{"formula": "electron-induced loss of a singly charged bromine cation from gas-phase PCl2Br leaving neutral PCl2 and 2 free electrons", "xc": "CCSD(T)//ωB97X-D3(BJ)", "remark": "not checked against measurements", "thermochemical threshold energy at 0 K [eV]": 14.23}
{"formula": "gas-phase ion-pair formation e⁻ + WO2H(OiPr) → WO2H⁻ + OiPr⁺ (rearranged) + e⁻", "xc": "ωB97M-V//ωB97X-D3(BJ)", "remark": "not checked against measurements; a ground state's spin is unsure; spin-contaminated", "thermochemical threshold energy at 0 K [eV]": 8.48}
{"formula": "electron-impact ion-pair formation from gas-phase RhClBr giving RhBr⁺ and Cl⁻", "xc": "ωB97M-V//ωB97X-D3(BJ)", "remark": "not checked against measurements", "thermochemical threshold energy at 0 K [eV]": 8.17}
{"formula": "electron-impact ion-pair formation from gas-phase GeCl(NH2)3 giving Ge(NH2)3⁺ and Cl⁻", "xc": "r2SCAN-D4//ωB97X-D3(BJ)", "remark": "not checked against measurements", "thermochemical threshold energy at 0 K [eV]": 6.78}
{"formula": "gas-phase ion-pair formation e⁻ + ZnMe(NEtMe) → Zn(NEtMe)⁺ + CH3⁻ + e⁻", "xc": "ωB97M-V//ωB97X-D3(BJ)", "remark": "not checked against measurements", "thermochemical threshold energy at 0 K [eV]": 10.42}
{"formula": "electron-impact ion-pair formation from gas-phase LaO(OH) giving La(OH)⁺ and O⁻", "xc": "PBE0-D3(BJ)//ωB97X-D3(BJ)", "remark": "not checked against measurements", "thermochemical threshold energy at 0 K [eV]": 11.02}
{"formula": "electron-impact ion-pair formation from gas-phase SiCl(NH2)2 giving Si(NH2)2⁺ and Cl⁻", "xc": "PBE0-D3(BJ)//ωB97X-D3(BJ)", "remark": "not checked against measurements", "thermochemical threshold energy at 0 K [eV]": 7.48}
{"formula": "the gas-phase dissociative ionization e⁻ + MoH2F2 → MoHF2 + H⁺ + 2 e⁻", "xc": "PBE0-D3(BJ)//ωB97X-D3(BJ)", "remark": "not checked against measurements; a ground state's spin is unsure", "thermochemical threshold energy at 0 K [eV]": 16.13}
{"formula": "gas-phase dissociative ionization e⁻ + GaCl2(OMe) → GaCl2⁺ + OCH3 + 2 e⁻", "xc": "CCSD(T)//ωB97X-D3(BJ)", "remark": "not checked against measurements", "thermochemical threshold energy at 0 K [eV]": 11.93}
{"formula": "electron-impact cracking of GeBrI gas to GeBr⁺ + I + 2e⁻", "xc": "r2SCAN-D4//ωB97X-D3(BJ)", "remark": "not checked against measurements", "thermochemical threshold energy at 0 K [eV]": 10.19}
{"formula": "gas-phase ion-pair formation e⁻ + EtPO3H2 → CH3CH2P(O)OH⁺ + OH⁻ + e⁻", "case": "parent molecule: ethylphosphonic acid", "xc": "r2SCAN-D4//ωB97X-D3(BJ)", "remark": "not checked against measurements", "thermochemical threshold energy at 0 K [eV]": 10.67}
{"formula": "gas-phase dissociative electron attachment e⁻ + Ru(CO)3(CNMe) → Ru(CO)3 + CNMe⁻ (as loosely held pieces)", "case": "CNMe: methyl isocyanide", "xc": "PBE0-D3(BJ)//ωB97X-D3(BJ)", "remark": "not checked against measurements", "thermochemical threshold energy at 0 K [eV]": 2.40}
{"formula": "gas-phase DEA reaction e⁻ + GaO → Ga + O⁻", "xc": "ωB97M-V//ωB97X-D3(BJ)", "remark": "not checked against measurements", "thermochemical threshold energy at 0 K [eV]": 2.55}
{"formula": "dissociative attachment process e + OsS3 → S⁻ + OsS2 in the gas phase", "xc": "CCSD(T)//ωB97X-D3(BJ)", "remark": "not checked against measurements; some of this molecule's thresholds have a large triples correction", "thermochemical threshold energy at 0 K [eV]": 2.89}
{"formula": "gas-phase dissociative ionization e⁻ + SiBr(NMe2)3 → SiBr(NMe2)2 + NMe2⁺ + 2 e⁻", "xc": "r2SCAN-D4//ωB97X-D3(BJ)", "remark": "not checked against measurements; a ground state's spin is unsure; the ion is taken intact, though it has a lower isomer", "thermochemical threshold energy at 0 K [eV]": 12.37}
{"formula": "dissociative attachment process e + MnO3Cl → O + MnO2Cl⁻ in the gas phase", "xc": "PBE0-D3(BJ)//ωB97X-D3(BJ)", "remark": "not checked against measurements; the double hybrid and the other functionals disagree; a ground state's spin is unsure", "thermochemical threshold energy at 0 K [eV]": -0.83}
{"formula": "dissociative attachment process e + NbF2Cl3 → Cl⁻ + NbF2Cl2 in the gas phase", "xc": "ωB97M-V//ωB97X-D3(BJ)", "remark": "not checked against measurements", "thermochemical threshold energy at 0 K [eV]": -0.48}
{"formula": "electron-induced loss of a singly charged iodine cation from gas-phase SnCl2I leaving neutral SnCl2 and 2 free electrons", "xc": "r2SCAN-D4//ωB97X-D3(BJ)", "remark": "not checked against measurements", "thermochemical threshold energy at 0 K [eV]": 11.33}
{"formula": "the gas-phase dissociative ionization e⁻ + AuMe3(PMe3) → AuMe3 + PMe3⁺ + 2 e⁻", "xc": "B2GP-PLYP-D3(BJ)//ωB97X-D3(BJ)", "remark": "not checked against measurements", "thermochemical threshold energy at 0 K [eV]": 9.63}
{"formula": "gas-phase dissociative electron attachment e⁻ + SnMe2 → SnMe + CH3⁻", "xc": "PBE0-D3(BJ)//ωB97X-D3(BJ)", "remark": "not checked against measurements", "thermochemical threshold energy at 0 K [eV]": 2.37}
{"formula": "dissociative attachment process e + SF3Cl → Cl + SF3⁻ in the gas phase", "xc": "ωB97M-V//ωB97X-D3(BJ)", "remark": "not checked against measurements", "thermochemical threshold energy at 0 K [eV]": -0.54}
{"formula": "gas-phase dissociative electron attachment e⁻ + GaMe(NEt2) → Ga(NEt2) + CH3⁻", "xc": "ωB97M-V//ωB97X-D3(BJ)", "remark": "not checked against measurements", "thermochemical threshold energy at 0 K [eV]": 1.00}
{"formula": "the gas-phase dissociative electron attachment e⁻ + TaCl4(NMe2) → TaCl3(NMe2)⁻ + Cl", "xc": "r2SCAN-D4//ωB97X-D3(BJ)", "remark": "not checked against measurements; a ground state's spin is unsure", "thermochemical threshold energy at 0 K [eV]": 2.90}
{"formula": "dissociative attachment process e + GeH2(OH)2 → H⁻ + GeH(OH)2 in the gas phase", "xc": "r2SCAN-D4//ωB97X-D3(BJ)", "remark": "not checked against measurements", "thermochemical threshold energy at 0 K [eV]": 2.66}
{"formula": "gas-phase dissociative ionization e⁻ + MoO2Cl(NEt2) → MoO2(NEt2)⁺ + Cl + 2 e⁻", "xc": "ωB97M-V//ωB97X-D3(BJ)", "remark": "not checked against measurements", "thermochemical threshold energy at 0 K [eV]": 12.20}
{"formula": "the gas-phase dissociative ionization e⁻ + Hf(OMe)2 → Hf(OMe) + OCH3⁺ (rearranged) + 2 e⁻", "xc": "CCSD(T)//ωB97X-D3(BJ)", "remark": "not checked against measurements", "thermochemical threshold energy at 0 K [eV]": 12.41}
{"formula": "the gas-phase ion-pair formation e⁻ + Re(OH)2 → Re(OH)⁺ + OH⁻ + e⁻", "xc": "PBE0-D3(BJ)//ωB97X-D3(BJ)", "remark": "not checked against measurements; includes a large, rough spin-orbit shift; a ground state's spin is unsure", "thermochemical threshold energy at 0 K [eV]": 10.52}
{"formula": "electron-induced heterolysis InH(NH2)2 → InH(NH2)⁺ + NH2⁻ in the gas phase", "xc": "ωB97M-V//ωB97X-D3(BJ)", "remark": "not checked against measurements; a structure keeps a stray imaginary mode", "thermochemical threshold energy at 0 K [eV]": 9.12}
{"formula": "electron-attachment-induced dissociation of gaseous PdCl into Pd⁻ and a neutral chlorine atom", "xc": "B2GP-PLYP-D3(BJ)//ωB97X-D3(BJ)", "remark": "not checked against measurements", "thermochemical threshold energy at 0 K [eV]": 2.31}
{"formula": "the gas-phase ion-pair formation e⁻ + CH2NH2 → CH2=NH⁺ + H⁻ + e⁻", "case": "parent molecule: aminomethyl radical", "xc": "r2SCAN-D4//ωB97X-D3(BJ)", "remark": "not checked against measurements", "thermochemical threshold energy at 0 K [eV]": 10.73}
{"formula": "the gas-phase dissociative ionization e⁻ + TiCl2(NMe2) → TiCl2 + NMe2⁺ + 2 e⁻", "xc": "PBE0-D3(BJ)//ωB97X-D3(BJ)", "remark": "not checked against measurements; a ground state's spin is unsure; the ion is taken intact, though it has a lower isomer", "thermochemical threshold energy at 0 K [eV]": 12.07}
{"formula": "gas-phase ion-pair formation e⁻ + i-C3F7OCH3 → i-C3F7⁻ + OCH3⁺ (rearranged) + e⁻", "case": "parent molecule: heptafluoroisopropyl methyl ether", "xc": "PBE0-D3(BJ)//ωB97X-D3(BJ)", "remark": "not checked against measurements", "thermochemical threshold energy at 0 K [eV]": 8.65}